According to DD-r²SCAN, the barium-copper pair (Ba$_{\mathrm{Hf}}$–Cu$_{\mathrm{i}}$) in baddeleyite-type HfO$_2$ (minimum-energy configuration at every charge state) (remark: not checked against measurements) has a transition level above valence band (0/-1) of 3.43 eV, a pressure coefficient of the transition level's height above the valence band (0/-1) of -22 meV/GPa and a pressure coefficient of the transition level's depth below the conduction band (0/-1) of 30 meV/GPa.
At the r²SCAN ΔSCF on HSE06 geometries level, an O atom (bonded to 3 Zr at 2.02 to 2.45 Å and 1 Hf at 2.22 Å; 2.3 Å from the defect's centre; 2.7 Å into the amorphous Hf0.5Zr0.5O2 from the SiO2/Hf0.5Zr0.5O2 interface nearest the channel's lower face) at an O vacancy (charge +2; 0.9 Å into the amorphous Hf0.5Zr0.5O2 from the SiO2/Hf0.5Zr0.5O2 interface nearest the channel's lower face) in a stack of (001) silicon with Hf$_{0.5}$Zr$_{0.5}$O$_2$ over an interlayer of SiO$_2$ (remark: atoms' shifts narrowly missed their lab check; one small model of the interface; includes a wider rearrangement of the stack; atoms move off their sites; without the defect, a final state kept from drawing electrons into an empty level; a final state kept from drawing electrons into an empty level) shows a core-level O 1s binding-energy shift (relative to the same atom without the defect) of 0.30 eV.
At the DFT-PBEsol level, cubic Co (space group Fm$\bar{3}$m, no. 225) (stretched along [100], otherwise unconstrained) shows a lowest phonon frequency (over a small supercell's wavevectors without the translations, negative if imaginary, at 10% tensile strain) of 1.93 THz and a lowest phonon frequency (over a small supercell's wavevectors without the translations, negative if imaginary, at 12.5% tensile strain) of 0.85 THz.
According to DFT-HSE06, the carbon-fluorine pair (C$_{\mathrm{O}}$–F$_{\mathrm{O}}$) in quartz (SiO$_2$) (space group P3$_2$21, no. 154) (total magnetization (μB): 1 for q = 0, 0 for q = -1) has a mass-weighted displacement ΔQ between the charge states (0/-1) of 1.59 amu^½ Å and a largest displacement of an atom between the charge states (0/-1) of 0.11 Å.
According to binary-encounter-Bethe (BEB) theory on Hartree-Fock orbitals with an ωB97M-V threshold, gaseous NbI (name: niobium monoiodide) (remark: not checked against measurements) has a total electron-impact ionization cross section at 8 eV of 0.212 Å² and a total electron-impact ionization cross section at 10 eV of 1.06 Å².
According to harmonic transition-state theory on r²SCAN+rVV10//rev-vdW-DF2, the reaction IrCp(CO)2* → Ir(CO)2* + (Cp)* on Ir(211) precovered with 1.6 (Cp) per nm² (supercell area of 1.82 nm²) (remark: the same calculation in rev-vdW-DF2 missed its lab check on clean surfaces' barriers; no saddle, and the path may rise further; may be too fast, as any rise to the separated fragments isn't counted) has a log10 of the forward rate constant in s⁻¹ (200 °C) of 11.6, a log10 of the forward rate constant in s⁻¹ (300 °C) of 11.9, a log10 of the forward rate constant in s⁻¹ (400 °C) of 12.0 and a log10 of the reaction probability per collision from the gas (300 °C, if the layer doesn't block it) of 0.0.
At the rev-vdW-DF2 level, CH$_2$CHCC* → CHCHCC* + H* on Rh(100) shows a C-H distance in the transition state (breaking bond) of 1.62 Å, a magnitude of the transition state's imaginary frequency (rigid slab) of 780 cm-1, a net Bader charge on the adsorbate in the transition state of -0.62 e and a zero-point correction to the forward barrier of -0.13 eV.
At the ωB97X-D3(BJ) level, the transition state of the gas-phase protolysis Rh(EtCp)(CO)2 + HCOOH → Rh(HCOO)(CO)2 + EtCpH (singlet path; EtCpH: 1-ethylcyclopentadiene) shows a Rh-C distance (breaking bond) of 2.34 Å, a Rh-C Mayer bond order (breaking bond) of 0.80, a H-O distance (breaking bond) of 1.21 Å, a H-O Mayer bond order (breaking bond) of 0.48, a Rh-O distance (forming bond) of 2.12 Å and a Rh-O Mayer bond order (forming bond) of 0.33.
At the DFT (LDA) level, Sr/Ta co-substituted Pca2₁ ZrO$_2$ (Sr on 6.25% of cation sites, Ta on 12.5% of cation sites) (zero stress, single Zr$_{26}$Ta$_4$Sr$_2$O$_{64}$ SQS, homogeneous polarization switching via Pbcm, O ions crossing the cation planes) (remark: not checked against measurements) shows a switching barrier of 132.4 meV per formula unit, an energy of the reversed state relative to the start, with the dopants left in place of 0.9 meV per formula unit and a spontaneous polarization (half the charge switched along c) of 72.4 μC/cm².
At the harmonic transition-state theory on RPBE//rev-vdW-DF2 level, the reaction NiCp(NO)* → Ni(NO)* + (Cp)* on Si-terminated NiSi2(111) precovered with 5.2 I per nm² (supercell area of 1.15 nm²) (remark: an adsorbed state may be short-lived; may be too fast, as any rise to the separated fragments isn't counted; the reactant is unbound in this method, so this means little) shows a log10 of the forward rate constant in s⁻¹ (200 °C) of 5.7, a log10 of the forward rate constant in s⁻¹ (300 °C) of 7.0 and a log10 of the forward rate constant in s⁻¹ (400 °C) of 7.9.
At the LDA on PBEsol geometries level, CoSi in the amorphous state (melt-and-quench model, FM starting guess for the moments) (remark: a learned potential made the glass) shows a density of states at the Fermi level of 0.56 states/(eV atom) and an energy above the P213 crystal of 0.273 eV/atom.
According to detailed balance with unit sticking on r²SCAN+rVV10//rev-vdW-DF2, CH$_3$C(CH$_2$)OH adsorbed on η2-CuAl(001) terminated by Al and Cu (axes b < c < a) (remark: the same calculation in rev-vdW-DF2 missed its lab check on binding energies) has a log10 of the desorption rate constant in s⁻¹ (200 °C) of -0.6, a log10 of the desorption rate constant in s⁻¹ (300 °C) of 2.7 and a log10 of the desorption rate constant in s⁻¹ (400 °C) of 5.0.
At the PBEsol ΔSCF on r²SCAN+rVV10 geometries level, a surface Zn atom (bonded to 2 O and F, and to F of the adsorbate; 2.6 Å below the adsorbate-free surface's top heavy atom) beside reacted MoF6 (split into F5MoO (with O from the slab, on Zn) and F (on Zn)) on ZnO(10$\bar{1}$0) (wurtzite), fluorinated, 11.9 F per square nanometre (surface coverage 0.75 nm⁻²) (remark: its lab check passed, but had no case like this; the surface is metastable, as it has a lower form; its calibration, in a metal, may not carry over; other products may be lower) shows a core-level Zn 2p3/2 binding energy (from the vacuum level of the adsorbate-free surface, calibrated to one measured line) of 1028.23 eV.
At the DFT-r2SCAN level, a Zn atom (bonded to 5 O; 3.77 Å from the defect) at an O vacancy with one H 2.6 Å away (charge -1; as H on metal; the missing O was bonded to 3 In and 1 Zn; the metals nearest to the vacant site are Ga at 1.7 Å, In at 1.7 Å, In at 2.5 Å, In at 2.9 Å and Zn at 3.2 Å) in amorphous In-Ga-Zn oxide (In:Ga:Zn = 4:1:1) (remark: not checked against measurements; a learned potential made the glass; metals trap two of the electrons, and in HSE06 such forms are almost never as stable as charge +1; without the cell's charged background, about 0.2 eV higher per unit of positive charge; with the core hole its sign may differ) shows an initial-state Zn 1s binding-energy shift (relative to its element's mean in the defect-free film) of -0.28 eV and an initial-state Zn 1s binding-energy shift (relative to the same atom without the defect) of -0.04 eV.
At the r²SCAN-D4/SMD//B3LYP-D4 level, the wet-chemical oxidation of SiGe by aqueous H$_2$O$_2$ as modeled at the Ge-Ge bond of the GeH(GeH$_3$)(SiH$_3$)-GeH$_3$ cluster (3 additional explicit water molecules, 1 M etchant, single-step oxidation) (remark: this method missed its lab check) shows a Gibbs energy of the transition state relative to the separated reactants (2 Ge-O bonds form, Ge-Ge breaks and O-O breaks, 25 °C) of 137.0 kJ/mol.
According to r²SCAN-D4//ωB97X-D3(BJ), the gas-phase dissociative electron attachment e⁻ + NbF5(NMe3) → NbF4(NMe3) + F⁻ (remark: not checked against measurements) has a thermochemical threshold energy at 0 K of 2.34 eV.
At the RPBE//rev-vdW-DF2 level, the reaction Al(CH3)3* → Al(CH3)2* + CH3* on Al-terminated RuAl(100) precovered with 3.1 (Cp) per nm² (supercell area of 1.61 nm²) (remark: the barrier may be far too high, as the path may not begin at the reactant's lowest pose; it binds differently on the clean surface; the clean surface's cell may differ in width) shows an energy of the transition state less that on the clean surface, both relative to the gas of 2.49 eV.
At the LAK on r²SCAN geometries level, an O atom (bonded to 1 In and 2 Zn; 3.33 Å from the defect) at an O vacancy holding one H (charge -1; as H on metal; the missing O was bonded to 5 Zn; nearest metals Zn at 1.8 Å, Zn at 1.9 Å, Zn at 2.1 Å, Zn at 2.2 Å and Zn at 2.3 Å) in amorphous In-Zn-O with In:Zn = 1:2 (remark: such values missed their lab check; a learned potential made the glass; it may ionize in a larger cell; metals trap two of the electrons, and in HSE06 such forms are almost never as stable as charge +1) shows a quadrupole coupling C_Q of ¹⁷O of 4.46 MHz.
According to PBEsol on HSE06 geometries, a hafnium-for-germanium substitution (Hf$_{\mathrm{Ge}}$) in α-quartz GeO$_2$ (space group P3$_1$21, no. 152) (charge +1, spin 1/2, about C1 symmetry, nucleus: O with 2 Ge at 1.71 to 1.75 Å, 2.83 Å from the atom with the most spin) has an isotropic ¹⁷O hyperfine coupling a of 0.24 MHz, an axial ¹⁷O hyperfine coupling b (A∥ = a + 2b) of -6.73 MHz, a quadrupole coupling eQVzz/h of ¹⁷O of -7.68 MHz and a net spin on the atom (in its Voronoi cell) of 0.041 electrons.
At the r²SCAN+rVV10 with HSE06 band edges level, a zirconium-for-magnesium substitution (Zr$_{\mathrm{Mg}}$) in cubic CdMg$_3$Te$_4$ (space group P$\bar{4}$3m, no. 215) (ordered alloy, elemental reference states for all atomic chemical potentials) (remark: not checked against measurements) shows a formation energy with Fermi level in mid gap of 1.45 eV and a most stable charge with Fermi level in mid gap of 1 e.
According to r²SCAN+rVV10, one N2 molecule in SiOₓ (amorphous, x = 1.75, cell formula Si$_{40}$O$_{70}$) (at one cell's bottleneck, in a ring of 7 Si and 6 O atoms, centred 2.38 Å from the nearest atom of the undisturbed glass, closest contact N to O 2.63 Å, at the transition state) (remark: the glass is a bond-switching model) has a Bader charge of the molecule of -0.03 e, a bond length in the molecule of 1.112 Å, a largest displacement of an atom of the glass of 0.25 Å and a strain energy of the glass of 0.15 eV.
According to LDA on r²SCAN+rVV10 geometries, a wurtzite Ga$_{0.67}$Sc$_{0.33}$N(0001) film sandwiched between Al-terminated IrAl(001) electrodes under short-circuit conditions (8 cation layers thick, ordered alloy with zigzag minority-cation chains, CsCl-type IrAl strained to match the film, abrupt interfaces, single domain) (remark: not checked against measurements) has an out-of-plane electric field in the film (negative if it opposes the polarization) of 6.2 MV/cm.
According to DFT-r2SCAN, an O atom (bonded to 1 In and 2 Ga; 2.82 Å from the defect) at an O vacancy holding one H (charge +1; as H on metal; the missing O was bonded to 1 In and 2 Ga; nearest metals Ga at 1.6 Å, In at 2.2 Å, Ga at 2.8 Å, In at 3.4 Å and Ga at 3.6 Å) in amorphous In-Ga oxide (In:Ga = 1:1) (remark: such values missed their lab check; a learned potential made the glass; includes a lasting rearrangement of the glass) has a quadrupole coupling C_Q of ¹⁷O of 5.72 MHz and a field-gradient asymmetry η of 0.48.
At the HISS level, defect complex of N_O and H near the interface of amorphous Al$_2$O$_3$ on amorphous In$_3$GaZn$_2$O$_8$ (a-In$_3$GaZn$_2$O$_8$ side of interface 1, d = 0.1 Å) (remark: one site in one model; includes a wider rearrangement of the stack; its depth differs with its charge; the passivant doesn't stay bonded at the defect; an unsure charge correction; not checked against measurements) shows a binding energy (positive if bound) relative to a free H atom (Fermi level at the VBM of amorphous In3GaZn2O8) of 5.22 eV.